wurtzite GaN with Zn on 25% of the cation sites and Ti on 25% of the cation sites (stress-free, one quasi-random Ga24Zn12Ti12N48 cell, lowest unconstrained path found for polarization reversal in 48 formula units) was studied in LDA (remark: not checked against measurements), where its energy barrier for polarization reversal equals 90.5 meV per formula unit.

Within LAK on r2SCAN geometries, an O atom (bonded to 1 Ga and 3 Zn; 3.22 Å from the defect) at an O vacancy (charge 0; the missing O was bonded to 1 In, 1 Ga and 1 Zn; nearest metals Ga at 1.5 Å, Zn at 1.6 Å, In at 2.1 Å, In at 3.2 Å and In at 3.4 Å) in a-InGaZnO (In:Ga:Zn = 4:2:3) (remark: such values missed their lab check; a learned potential made the glass; the sign means little, as η is near 1) is found to have a nuclear quadrupole coupling constant C_Q of ¹⁷O of 3.08 MHz.

Within rev-vdW-DF2, the band of the Ge-S stretch of SH bonded to Ge (one mode per cell) at the reacting site after the step H2S(g) → SH* + H* (at two bonded surface atoms (bare Ge and bare Ge)) on otherwise H-covered Ge(110) (1.4 nm² cell) (remark: not checked against measurements; the product may have lower forms) is found to have an out-of-plane IR intensity per cell of 5.6 km/mol.

The intrinsic stacking fault (ISF) on (111) in boron arsenide (space group F-43m) (under 2% compressive biaxial strain in the plane) was studied in r²SCAN (remark: not checked against measurements), where its fault energy per unit area equals 14.7 mJ/m².

The reaction Hf(NMe2)4 → HfC4H12N2* + C2H6N* + C2H6N* (Hf(NMe2)4 = tetrakis(dimethylamido)hafnium) at a full inhibitor layer of butanethiol (bound by BuSH → C4H9S* + H*; 0.7 per nm²) on dried amorphous SiO2, with strained, exposed Si and 1.4 free OH per nm² (1.45 nm² cell) was studied in rev-vdW-DF2//r2SCAN+rVV10 (remark: not checked against measurements; an unconfirmed saddle; one patch of a glass that a learned potential made; the slab has a lower form), where its transition-state energy relative to the separated reactants equals -0.84 eV and its E_TS − E_IS, with the adsorbed state as initial state (IS) equals 0.98 eV.

Within ωB97M(2)//PBE0-D3(BJ), the gas-phase reaction CoCp(CO)(NH3) → CoCp(NH3) + CO (remark: this method missed its lab check; a ground state's spin is unsure) is found to have an enthalpy of bond dissociation at 298 K of 128.6 kJ/mol.

Within r2SCAN+rVV10, a substrate-free HfO2 film 6 cation layers thick, cut parallel to the (001) plane of the monoclinic P21/c crystal (with 2 H2O taken up on each face per 26 Å² cell) (remark: not checked against measurements; sensitive to the arrangement of H; the k-mesh can miss a band edge) is found to have a two-surface average ionization energy (IE) of 6.34 eV, an electron affinity referenced to the mean vacuum level of the two surfaces of 1.69 eV and a calculated band gap (counting any surface states) of 4.65 eV.

a free pair of neutral rubidium and hafnium atoms (lowest electronic state found) was studied in scalar-relativistic r2SCAN, where its splitting between the two lowest-energy electron configurations found (R = 0.9 Å) equals 0.87 eV, its splitting between the two lowest-energy electron configurations found (R = 1 Å) equals 0.36 eV, its splitting between the two lowest-energy electron configurations found (R = 1.1 Å) equals 0.10 eV, its splitting between the two lowest-energy electron configurations found (R = 1.2 Å) equals 0.57 eV, its splitting between the two lowest-energy electron configurations found (R = 1.3 Å) equals 0.06 eV and its splitting between the two lowest-energy electron configurations found (R = 1.4 Å) equals 0.46 eV.

The reaction Al(CH3)3(g) → Al(CH3)2* + CH3* (dissociative adsorption; Al(CH3)2 goes to the C atom and CH3 to the Si atom) at an atom of a step's edge and a top atom bonded to it (bare Si and bare C) on 4H-SiC(000-1) with bilayer-height steps and H termination away from the reaction site (2.62 nm² cell) was studied in r2SCAN+rVV10, where its ZPE shift of the initial-state adsorption energy (before reaction) equals 0.02 eV and its zero-point vibrational contribution to the energy of reaction, with the separated reactants as the zero of energy and the product as the final state equals 0.07 eV.

gaseous Ag(CNMe)⁺ (singlet, cation of: (methyl isocyanide)silver) was studied in ωB97X-D3(BJ), where its Hirshfeld partial charge on silver equals 0.69 e and its Hirshfeld charge on the methyl isocyanide ligand equals 0.31 e.

Within PBEsol on HSE06 geometries, a substitutional Fe impurity in silicon (charge +1, spin 3/2, about Cs symmetry, nucleus: Si with 3 Si at 2.35 Å and 1 Fe at 2.43 Å, 2.43 Å from the atom with the most spin) (remark: not fully relaxed; another electronic state than HSE06's; may be spin-contaminated; not a gapped ground state in this method; sensitive to the k-mesh; rough, as it's sensitive to the k-mesh; the isotropic part lacks core polarization) is found to have an isotropic hyperfine constant a(²⁹Si) of 12.3 MHz and an anisotropic ²⁹Si hyperfine constant b (A∥ = a + 2b) of 1.76 MHz.

Within r2SCAN+rVV10, a slab model of the orthorhombic Pca21 Hf0.5Zr0.5O2 (011) surface (free-standing, 8 cation layers) (polar axis c, Hf and Zr in alternate planes, with 1 × (F⁻ added on the positive face and O replaced by F on the negative face) per 37 Å² cell) (remark: the same calculation in HSE06 missed its lab check; the k-mesh can miss a band edge) is found to have a depth of the bulk valence band maximum below the vacuum level of the positive polar face of 8.62 eV and an ionisation energy I from bulk E_v at the surface with negative bound charge of 6.59 eV.

Within r2SCAN+SOC, SnPdCa (space group Pnma) (r2SCAN structure, axes b < a < c) is found to have a specific Sharvin conductance, (001) plane of 0.371 ×10¹⁵ S/m², a specific Sharvin conductance, (100) plane of 0.271 ×10¹⁵ S/m², a specific Sharvin conductance, (010) plane of 0.394 ×10¹⁵ S/m², a specific Sharvin conductance, (110) plane of 0.364 ×10¹⁵ S/m², a specific Sharvin conductance, (101) plane of 0.350 ×10¹⁵ S/m² and a specific Sharvin conductance, (011) plane of 0.411 ×10¹⁵ S/m².

The (223) surface of NiSi2 (fluorite structure, unreconstructed, terrace ending in a whole Si-Ni-Si layer, vicinal to (111), third lowest-energy edge termination in PBEsol at midway chemical potentials, whose least coordinated atom is Ni with 4 neighbours, with 1 fewer Si atom per period than the crystal and its terraces would have) was studied in PBEsol (remark: not checked against measurements), where its surface energy σ (chemical potentials midway between the pure elements' limits) equals 1.49 J/m2.

Within PBE0-D3(BJ)//ωB97X-D3(BJ), the gas-phase dissociative ionization e⁻ + AlMe2(AsH3) → AlMe2⁺ + AsH3 + 2 e⁻ (remark: not checked against measurements) is found to have a thermochemical threshold at 0 K of 6.57 eV.

Sn-site In in rutile tin dioxide (charge -1, atom: Sn with 6 O at 2.03 to 2.08 Å, 3.2 Å from the defect) was studied in r²SCAN, where its ground-state Bader charge of Sn equals 2.58 e and its Δq_Bader(Sn) relative to the pristine bulk equals 0.00 e.

A freestanding (111) thin film (t = 1.18 nm) of molybdenum (space group Im-3m) (13 atomic layers) was studied in PBEsol on rescaled r2SCAN geometries (remark: not checked against measurements), where its energy per atom relative to the bulk crystal at 0 K equals 0.547 eV atom⁻¹ and its excess energy normalized by the nominal surface area at 0 K equals 3.36 J/m2.

a free-standing (100) film of 8 cation layers cut from rock salt (Fm-3m) MgO (2×2 cell, with 2 NH3 taken up on each face per 35 Å² cell) was studied in r2SCAN+rVV10 (remark: not checked against measurements), where its mean bond length in cation plane 1 from each surface, averaged over both sides equals 2.107 Å, its mean bond length in cation plane 2 from each surface, averaged over both sides equals 2.097 Å, its mean bond length in cation plane 3 from each surface, averaged over both sides equals 2.093 Å and its mean bond length in cation plane 4 from each surface, averaged over both sides equals 2.094 Å.

Within PBEsol at r2SCAN's lattice, Ga-site Mn neighboring H at an interstitial site in gallium nitride (charge +1, Cs symmetry, local vibrational mode: the highest of 4, mainly a stretch of N-H) is found to have an ω_harm of 3238 cm^-1.

Within PBEsol ΔSCF on r2SCAN+rVV10 geometries, a surface W atom (bonded to 10 W, and to Si and Cl of the adsorbate; 0.1 Å above the adsorbate-free surface's top heavy atom) beside reacted Si(nPr)Cl3 (split into C3H7Si (on W) and 3 × Cl (on W)) on clean (110) surface of tungsten (coverage 0.88 per nm²) (remark: its lab check passed, but had no case like this; other products may be lower) is found to have a binding energy of the W 4f7/2 photoemission line (zero at the Fermi level, calibrated using one measured line) of 31.24 eV and a W 4f7/2 BE shift from the substrate signal of -0.15 eV.

Within B2GP-PLYP-D3(BJ)//ωB97X-D3(BJ), the gas-phase dissociation MoCl2(NCMe) → MoCl(NCMe) + Cl (NCMe: acetonitrile) (remark: not checked against measurements; a ground state's spin is unsure) is found to have a bond cleavage energy at 0 K of 4.36 eV.

a vacancy of Ga in free-standing monolayer GaS was studied in dielectric-dependent range-separated hybrid r2SCAN, where its most stable charge state for E_F at midgap equals -1 e, its highest stable charge state equals 1 e and its lowest stable charge state equals -2 e.

La:ZrO2 (polar Pca2_1, 12.5% cation substitution, adjacent cation planes ⊥ a filled in sequence, compensating vacancies on 3.12% of O sites) (stress-free, Zr28La4O62 cell, uniform polarization reversal through the tetragonal structure) was studied in r2SCAN+rVV10 (remark: not checked against measurements; a more distorted form of the stress-free polar phase is lower; the tetragonal structure is distorted; the reversed state isn't stable), where its kinetic barrier to reach the tetragonal polymorph equals 16.3 meV per formula unit.

Within r²SCAN, H at an interstitial site in beta-gallium oxide (space group C2/m) is found to have a minimum H–O interatomic distance in charge state +1 of 1.10 Å.